First-principles data

crystal & space group & case & method & remark & result & observed \\
\hline
MoCo & #123 & - & r2SCAN & - & avg. Fermi velocity v_F 6.045 10⁵ m/s & - \\
Co₃PdGeSi₃ & #146 & - & PBE+rVV10L & - & density of states N(E) averaged over approximately E_F ± 0.2 eV 0.443 states/eV per atom & - \\
nickel & - & - & PBE & - & K_0 196 GPa & bulk modulus = 190 GPa (polycrystal, 300 K) \\
Fe₆CuSn₄ & #166 & at 5 GPa & PET-OMat-S (machine-learned potential) & - & V/N 15.1 Å³/atom & - \\
Pd2Mg3 & P-3m1 & - & PET-MAD-S 1.6 (machine-learned potential) & - & elastic stiffness constant C44 30.37 GPa; Poisson's ratio (Voigt–Reuss–Hill average) 0.319; polycrystalline P-wave velocity 4.600 km/s; isotropic aggregate V_S 2.374 km/s; Debye temperature from elastic constants 298.4 K & - \\
gold(I) bromide & - & freestanding sheet & HSE06 & - & calculated bandgap 1.23 eV & - \\
gallium telluride & - & freestanding sheet & SCAN & without LO-TO splitting & maximum zone-center phonon frequency (no LO-TO splitting) 290 cm⁻¹ & - \\
GeCSi₆ & #6 & -1.5% biaxial strain in the (001) plane & SevenNet-l3i5 (machine-learned potential) & - & V/N 17.8 Å³/atom & - \\
barium titanate & #87 & +1% biaxial strain in the (001) plane & PBE & - & strain energy 0.673 meV atom⁻¹; avg. in-plane stress (+ = tension) 0.892 GPa & - \\
H₂TiWO₆ & #146 & - & PBEsol & - & heat of formation -1.90 eV/atom & - \\
B2 CoFe & Pm-3m & at 15 GPa & PBE & - & a 2.780 Å; ρ 8.869 g/cm3; mean nearest-neighbour (NN) spacing 2.408 Å; shortest bond length from Co to its first coordination sphere 2.408 Å; longest Co bond length in the first coordination shell 2.408 Å; relative change in volume ΔV/V_0 -6.321 % & CoFe (CsCl type, Pm-3m) at ambient pressure: a = 2.857 Å; CoFe (wairauite, Pm-3m) at ambient pressure: density = 8.2 g/cm³ \\
In₃Ga₂AlSb₆ & #8 & - & PBE & doubtful: it includes the strain energy of another functional's geometry & heat of formation -0.11 eV/atom & - \\
ScZrPt₄ & #216 & - & PBEsol & - & ρ 14.90 g/cm3; mean nearest-neighbour (NN) spacing 2.772 Å; a 7.421 Å; average Pt-site bond length (6 nearest neighbors) 2.624 Å & - \\
Ca₂In₂O₅ & #46 & - & PBEsol & without LO-TO splitting & maximum zone-center phonon frequency (no LO-TO splitting) 652 cm⁻¹ & - \\
Co₂PdGe & #225 & - & r2SCAN & doubtful & heat of formation 0.03 eV/atom & - \\
RbLaS₂ & #166 & -1.6% uniaxial strain along [0001] & PBE+D3(BJ) & - & orientationally averaged effective hole mass (harmonic average) 0.695 m_0; strain energy 1.244 meV atom⁻¹; uniaxial stress σ (positive in tension) -0.821 GPa & - \\
CdCaF₄ & #65 & - & PBEsol & without LO-TO splitting & maximum zone-center phonon frequency (no LO-TO splitting) 444 cm⁻¹ & - \\
Fe₆PtNi & #123 & -1.5% uniaxial strain along [100] & WC & - & density of states N(E) averaged over approximately E_F ± 0.2 eV 1.060 states/eV per atom; spin polarisation in the vicinity of the Fermi level -45.95 %; maximum spin magnetic moment on a single atom 2.681 μ_B & - \\
PdAu4Cu3Sn4 & C2/m & +0.8% uniaxial strain along [010] & PBE & - & longest Cu bond length in the first coordination shell 2.979 Å; avg. transverse strain ε_T -0.320 % & - \\
titanium dioxide & #194 & - & SevenNet-l3i5 (machine-learned potential) & - & heat of formation -3.02 eV/atom & TiO2 (rutile, P42/mnm): formation enthalpy = -944 kJ/mol (298 K) \\
MoSnS₂Te₂ & - & freestanding sheet & r2SCAN+rVV10 & - & density of states N(E) averaged over approximately E_F ± 0.2 eV 0.393 states/eV per atom & - \\
germanium disulfide & - & freestanding sheet & PBE & - & electron affinity (EA) 4.33 eV & - \\
Ti3SiC4 & P-43m & - & PBE & doubtful: it includes the strain energy of another functional's geometry & heat of formation -0.09 eV/atom & - \\
TaVSe5 & Pm & at 2 GPa & PBE & - & V/N 24.1 Å³/atom & - \\